DFT results

BEEF-vdW on rev-vdW-DF2 geometries run on alpha-phase Al2O3 with a clean exposed (0001) plane, ordered monolayer of the thiol C8H18S (R-SH → RS* + H*, R = octyl, H* on a surface anion), 2.56 molecules/nm², 1 per cell (remark: this kind of calculation missed its lab check; such changes were mostly too negative) finished: work function shift relative to the uncoated surface, from the vacuum potential step in the absence of band bending = 1.16 eV
r2SCAN meta-GGA run on 4H-silicon carbide, Se dopant on a C site, most favourable atomic arrangement for each defect charge (remark: its two charges lie on unlike sites or axes; not checked against measurements) finished: E(2+/+) - E_VBM = 1.94 eV, ∂(ε(+2/+1) − E_VBM)/∂P = 4 meV/GPa, pressure dependence of the (+2/+1) level depth below EC, d(EC − ET)/dP = -2 meV/GPa
RPBE//rev-vdW-DF2 run on CH2C(O)CHC(CH)O on Pt(111) (remark: the same calculation in rev-vdW-DF2 missed its lab check) finished: energy of formation from CH4(g), H2O(g) and H2(g) = 8.37 eV
transition-state theory on rev-vdW-DF2//r²SCAN+rVV10 run on non-crystalline SiO2 with 4.1 surface OH groups per square nanometer, MoO2Br2 adsorbed on a full inhibitor layer of acetic acid (bound by AcOH + OH* → C2H3O2* + H2O; 3.4 per nm²), A = 1.45 nm², P = 10 Pa (remark: not checked against measurements; one patch of a glass that a learned potential made; the slab has a lower form; with estimated vibrations) finished: log10 of the equilibrium site occupancy (fraction of sites) by the intact molecule at 400 °C, neglecting reactions = -9.0
binary-encounter-Bethe (BEB) theory on Hartree-Fock orbitals with an ωB97M-V threshold run on gaseous Hacnac, name: 4-methylamino-3-penten-2-one (remark: not checked against measurements) finished: electron-impact ionization rate constant (Maxwellian EEDF, Te = 2 eV) = 5.9e-16 m³/s, electron-impact ionization rate constant (Maxwellian EEDF, Te = 3 eV) = 3.7e-15 m³/s, electron-impact ionization rate constant (Maxwellian EEDF, Te = 5 eV) = 2.1e-14 m³/s, electron-impact ionization rate constant (Maxwellian EEDF, Te = 10 eV) = 1.1e-13 m³/s
HSE06 on r²SCAN geometries run on amorphous InGaZnO4 cooled from the melt at 270 K/ps, Ga atom (bonded to 5 O; 2.44 Å from the defect) at interstitial H (charge +1; as a hydroxyl; nearest metals Ga at 2.4 Å, Zn at 2.5 Å, Zn at 2.6 Å, In at 2.9 Å and Zn at 2.9 Å) (remark: such values missed their lab check; a learned potential made the glass; includes a lasting rearrangement of the glass) finished: C_Q (e²qQ/h) of ⁷¹Ga = 23.0 MHz
r2SCAN meta-GGA run on a-InGaZnO (In:Ga:Zn = 10:1:1), In atom (bonded to 6 O; 3.15 Å from the defect) at an O vacancy holding two H (charge 0; as two H on metals; the missing O was bonded to 2 In, 1 Ga and 1 Zn; nearest metals Ga at 2.2 Å, Zn at 2.2 Å, In at 2.2 Å, In at 2.3 Å and In at 3.6 Å) (remark: not checked against measurements; a learned potential made the glass; with the core hole its sign may differ) finished: ΔEB(In 1s, initial state) with respect to the pristine-film In average = -0.04 eV, initial-state In 1s core-level shift (CLS) from the same atom's binding energy in the pristine structure = 0.02 eV
DFT (PBEsol) run on Al3Nb (niobium trialuminide) (space group I4/mmm, no. 139), Al randomly substituted for Nb, D0₂₂ structure, 12.0 defects per 100 lattice sites, i.e. 48% of the Nb sublattice (remark: a cell changed shape, which a film might not allow) finished: mass density = 3.68 g cm⁻³, volume change relative to the perfect crystal with the same number of lattice sites (uncertainty at least 0.5 percentage points) = 2.3 %